First-principles data

Ag2Pd6B (Fm-3m, cubic), (111) slab, 4.6 Å thick / r2SCAN meta-GGA / work function: 4.90 eV
SnAsTe3 (P-1, triclinic), Bi_Te (4-fold site), 1-in-18 replacement / HISS (remark: doubtful: the cells may differ in a second way, such as a distortion that only some of them made, so their differences needn't come from the stated change) / DOS within ~0.4 eV of EF: 0.203 states/eV per atom
Mg3PdGa2Al3 (P31m), neutral Ga vacancy, 27-atom cell / rSCAN / DOS within ~0.4 eV of EF: 0.349 states/eV per atom
NbHfCN (P3m1, trigonal) / MS1 (remark: doubtful: it includes the strain energy of another functional's geometry) / formation energy from the elements: -1.06 eV per atom
Cu2Ni7 (P-62m, hexagonal) / MACE-MPA-0 (machine-learned potential) / elastic modulus C44: 39.34 GPa / Poisson's ratio (Voigt–Reuss–Hill average): 0.337 / longitudinal acoustic velocity (polycrystalline average): 5.415 km s⁻¹ / shear sound speed (polycrystalline): 2.687 km s⁻¹ / Debye temperature from elastic wave velocities: 402.1 K
NbP (P21/m) / r2SCAN meta-GGA / mean atomic volume: 15.4 Å³/atom
ZnCuAuRh (F-43m, cubic), neutral Au_Cu, cell size N_atoms = 32 / HSE06 hybrid DFT / DOS within ~0.4 eV of EF: 0.180 states/eV per atom
ordered GaAlSTe0.5Se1.5 (P1, triclinic) / GGA-PBEsol / longitudinal acoustic velocity (polycrystalline average): 3.730 km s⁻¹ / shear sound speed (polycrystalline): 2.199 km s⁻¹ / Debye temperature from elastic wave velocities: 248.8 K
W4C3 (I4/mmm, tetragonal), neutral V_W (4-fold site), cell size N_atoms = 35 / TASK / DOS within ~0.4 eV of EF: 0.365 states/eV per atom
CaSiN2 (Pna2_1, orthorhombic), S_N (site 2 of 2), 1-in-16 replacement / BLYP (remark: doubtful: it includes the strain energy of another functional's geometry) / substitutional energy: 2.64 eV
In2TeMoO8 (Cmmm, orthorhombic) / MACE-MPA-0 (machine-learned potential) / Hill shear modulus: 70.93 GPa / Young's modulus (Voigt–Reuss–Hill average): 185.0 GPa / Poisson's ratio (Voigt–Reuss–Hill average): 0.304 / longitudinal acoustic velocity (polycrystalline average): 6.355 km s⁻¹ / shear sound speed (polycrystalline): 3.370 km s⁻¹ / Debye temperature from elastic wave velocities: 478.4 K
ordered In0.25Ga0.5Al0.25P0.5As0.5 (Fmm2, orthorhombic) / vdW-DF2 / mixing energy relative to Ga3AlP2As2 and In3AlP2As2 in the Fmm2 structure: 8.372 meV atom⁻¹